Computed values

compound & space group & case & theory & remark & result \\
\hline
Ag₄Cu & #63 & (001) facet, 8.0 Å film & LDA & doubtful: it includes the strain energy of another functional's geometry & surface energy per unit area 1.51 J m-2 \\
InCr4NiSe8 & F-43m & neutral In interstitial, 28-atom cell, from the pure elements & SevenNet-l3i5 (machine-learned potential) & - & E_form 0.99 eV \\
La₄PoTe₃ & #221 & Sn_Po defect, 1 in 4 & LDA & - & D(E) averaged from about 0.4 eV below to about 0.4 eV above EF 0.563 states/eV per atom \\
Ga₃AlN₃P & #156 & Vac_Ga⁰ defect (site 4 of 6), 48-atom cell & r²SCAN & - & mean outward displacement of first-shell atoms from the defect site 0.241 Å; displacement d_max of the most displaced host atom 0.273 Å \\
Hf₃Rh₄Pt & #123 & - & PBEsol & - & D(E) averaged from about 0.4 eV below to about 0.4 eV above EF 0.427 states/eV per atom \\
RbVP2S7 & C2 & Br substituting for S (site 2 of 4), 1 in 28 & HSE06 & - & substitutional energy 0.54 eV \\
Ag4Zn4Al3GaTe12 & P1 & - & r²SCAN & - & formation energy from the elements -0.45 eV/atom \\
MgHfZn & P4/nmm & (100) surface, 8.0 Å film & HSEsol+SOC & - & workfunction 3.45 eV \\
Hf₂RhNiCu₂Al₂ & #115 & Hf_Ni⁰ defect, 32-atom cell & r2SCAN-L & - & D(E) averaged from about 0.4 eV below to about 0.4 eV above EF 0.610 states/eV per atom \\
Ta₃Cr₈Ga & #156 & Vac_Cr⁰ defect (site 2 of 4), 36-atom cell & r²SCAN & - & mean outward displacement of first-shell atoms from the defect site -0.100 Å; displacement d_max of the most displaced host atom 0.110 Å \\
Li2HfTeO6 & R3 & neutral Hf vacancy, 70-atom cell, from the pure elements & SCAN+rVV10 & doubtful: it includes the strain energy of another functional's geometry & E_form 17.96 eV \\
ordered MoSe₁.₇₅S₀.₂₅ & #160 & two-dimensional crystal, 1 layer & GW (G0W0 from r2SCAN) & - & calculated VBM–CBM gap 2.40 eV \\
TaW₃S₇Te & #156 & Sᵢ⁰ defect, 36-atom cell & r2SCAN+D3(BJ) & doubtful: the cells may differ in a second way, such as a distortion that only some of them made, so their differences needn't come from the stated change & displacement d_max of the most displaced host atom 1.683 Å \\
SrZn₂AlSi & #107 & - & PBEsol & - & frequency of the lowest Γ-point optical mode (negative values denote imaginary frequencies) 83.86 cm⁻¹ \\
Li₅CrCl₈ & #65 & Cr_Li⁰ defect (site 2 of 2), 28-atom cell & LDA & - & total spin moment ms of the cell 11 Bohr magnetons; max. atomic spin moment ms 3.769 Bohr magnetons \\
HfTiMo2N2 & Pm & neutral Ti-on-Hf antisite, 24-atom cell & optB88-vdW & - & D(E) averaged from about 0.4 eV below to about 0.4 eV above EF 0.499 states/eV per atom \\
Sr₅AgZn₄ & #123 & (110) facet, 5.4 Å film & r²SCAN & - & workfunction 2.55 eV \\
Ga2AlSb3 & Cmc21 & (100) surface, 13.0 Å film & HSE06 & - & EA 3.64 eV \\
epsilon-Ti2N & P42/mnm & (110) surface, 10.4 Å film & r²SCAN & - & average nearest-neighbor distance 2.042 Å; extent of the slab's atomic coordinates along the surface normal 9.537 Å; shortest nearest-neighbor distance 1.987 Å \\
Hg₅Zn₂Se₇ & #1 & Sb_Se defect (site 2 of 4), 1 in 14 & r²SCAN & - & unit-cell parameter a 6.081 Å; unit-cell parameter b 7.372 Å; unit-cell parameter c 9.572 Å; mean distance between the dopant and its 4 nearest neighbours 2.672 Å; ΔV_atom/V_atom 1.090 % \\
TlAsP₂Se₆ & #4 & - & r²SCAN & - & mean atomic volume 28.2 Å³ per atom \\
Ni₃Ge₂ & #166 & - & LDA & doubtful: it includes the strain energy of another functional's geometry & formation energy from the elements -0.30 eV/atom \\
wurtzite BP & - & As_B defect, 1 in 24 & PBEsol & - & substitutional energy 4.36 eV \\
wadsleyite (Mg2SiO4) & Imma & Ga substituting for Si, 1 in 4 & HSE06 & - & substitutional energy 5.33 eV \\
Ni₂AuCuSn₄ & #164 & - & HSE06 & - & calculated VBM–CBM gap 0.00 eV \\
HfZr₂S₃Se₃ & #146 & two-dimensional crystal, 2 layers & r2SCAN+D3(BJ) & - & harmonic average of the effective mass of holes over crystal directions 0.235 m_e \\
Nb₄Ru₅Zn & #123 & - & vdW-DF3-opt2 & doubtful: it includes the strain energy of another functional's geometry & formation energy from the elements -0.24 eV/atom \\
PtB & - & slab model of the (112̄0) surface, about 9 Å thick & PBEsol & - & D(E) averaged from about 0.2 eV below to about 0.2 eV above EF 0.271 states/eV per atom \\
Pt₂Pd₄B & #70 & Vac_Pd⁰ defect, 28-atom cell & r²SCAN & - & D(E) averaged from about 0.4 eV below to about 0.4 eV above EF 0.888 states/eV per atom \\
BaMg₅Ga₂ & #71 & - & PET-MAD-S 1.6 (machine-learned potential) & - & formation energy from the elements -0.27 eV/atom \\
Nb₃Pd₂ & #139 & (101) facet, 11.0 Å film & HSE06 & - & workfunction 4.24 eV \\
BeAg₂GeTe₄ & #42 & - & BEEF-vdW & - & D(E) averaged from about 0.4 eV below to about 0.4 eV above EF 0.403 states/eV per atom \\